Calculated properties

amorphous InGaZnO4 with 3.4 oxygen atoms per nm² of its clean surface exchanged for chlorine at 2 Cl per O, A = 1.16 nm² per surface cell; r2SCAN+rVV10 (remark: a rebuilt layer, which a real surface needn't reach; one patch of a glass that a learned potential made); mean QTAIM (Bader) atomic charge in the starting surface, surface In subsequently bonded to 3 added Cl 1.84 e; post-modification mean Bader charge of surface In bound to 3 added Cl 1.82 e; avg. In-O back bond length, surface before modification, intact bonds, surface In with 3 added Cl 2.184 Å; mean bond distance from surface In carrying 3 added Cl to its back-bonded O neighbours, intact bonds, after modification 2.172 Å
AlN(10-10), with one NH2 on each top Al and one H on each top N, after replacing 4.3 NH2 per nm² by F, 0.93 nm² cell; r2SCAN+rVV10; mean QTAIM (Bader) atomic charge in the starting surface, surface Al subsequently bonded to 1 added F 2.51 e; post-modification mean Bader charge of surface Al bound to 1 added F 2.53 e; avg. Al-N back bond length, surface before modification, intact bonds, surface Al with 1 added F 1.898 Å; mean bond distance from surface Al carrying 1 added F to its back-bonded N neighbours, intact bonds, after modification 1.884 Å
0.25 ML O(hcp)-(2×2)/Ru(0001) + 4.0 Cl(ads) per nm², A = 1.01 nm² per surface cell; r2SCAN+rVV10 (remark: a rebuilt layer, which a real surface needn't reach); mean QTAIM (Bader) atomic charge in the starting surface, surface Ru subsequently bonded to 1 added Cl 0.20 e; post-modification mean Bader charge of surface Ru bound to 1 added Cl 0.25 e; bond distance before modification, averaged over the intact back bonds to the O and Ru neighbors of surface Ru that goes on to bind 1 added Cl 2.633 Å; average bond length d_avg of unbroken back bonds to O and Ru (modified surface, surface Ru bonded to 1 added Cl) 2.623 Å
otherwise bare In2O3(111) slab in the bixbyite structure carrying 1.7 adsorbed HCl per nm², A = 1.78 nm² per surface cell; r2SCAN+rVV10; mean QTAIM (Bader) atomic charge in the starting surface, surface In subsequently bonded to 1 added Cl 1.89 e; post-modification mean Bader charge of surface In bound to 1 added Cl 1.93 e; avg. In-O back bond length, surface before modification, intact bonds, surface In with 1 added Cl 2.152 Å; mean bond distance from surface In carrying 1 added Cl to its back-bonded O neighbours, intact bonds, after modification 2.189 Å
F-modified alpha-Al2O3(0001) carrying 15.3 bridging F per nm², after each of 2.2 O per nm² was replaced by 2 F, A = 1.37 nm² per surface cell; r2SCAN+rVV10 (remark: a rebuilt layer, which a real surface needn't reach); mean Bader charge before the modification, lifted surface Al bonded to 2 F of the added atoms 2.62 e; ⟨q_Bader⟩ after modification, lifted surface Al bonded to 2 added F 2.64 e; mean length of the intact back bonds to F before the modification (lifted surface Al bonded to 2 F of the added atoms) 1.801 Å; mean length of the intact back bonds to F after the modification (lifted surface Al bonded to 2 F of the added atoms) 1.797 Å
NiAl(110) surface carrying 13.0 adsorbed hydrogen atoms per nm², with no adsorbates beforehand, A = 0.92 nm² per surface cell; r2SCAN+rVV10; mean QTAIM (Bader) atomic charge in the starting surface, surface Al subsequently bonded to 1 added H 1.51 e; post-modification mean Bader charge of surface Al bound to 1 added H 1.84 e; avg. Al-Ni back bond length, surface before modification, intact bonds, surface Al with 1 added H 2.508 Å; mean bond distance from surface Al carrying 1 added H to its back-bonded Ni neighbours, intact bonds, after modification 2.480 Å
RuAl(110) surface carrying 12.0 adsorbed bromine atoms per nm², with no adsorbates beforehand, A = 1.00 nm² per surface cell; r2SCAN+rVV10 (remark: a rebuilt layer, which a real surface needn't reach; r2SCAN+rVV10's magnetism here may be an artefact); mean QTAIM (Bader) atomic charge in the starting surface, surface Al subsequently bonded to 1 added Br 1.72 e; post-modification mean Bader charge of surface Al bound to 1 added Br 2.09 e; avg. Al-Ru back bond length, surface before modification, intact bonds, surface Al with 1 added Br 2.574 Å; mean bond distance from surface Al carrying 1 added Br to its back-bonded Ru neighbours, intact bonds, after modification 2.575 Å
silicon (111) surface, fully hydrogen-terminated with one H per top Si atom, after adsorbing 6.9 H per nm², A = 1.15 nm² per surface cell; r2SCAN+rVV10 (remark: a rebuilt layer, which a real surface needn't reach); mean QTAIM (Bader) atomic charge in the starting surface, surface Si subsequently bonded to 1 added H 0.33 e; post-modification mean Bader charge of surface Si bound to 1 added H 1.01 e; pre-modification average Si–Si back-bond distance (bonds that remain unbroken) at surface Si sites that bind 1 added H 2.349 Å; ⟨d(Si–Si)⟩ of the intact back bonds after modification for surface Si bonded to 1 of the added H atoms 2.336 Å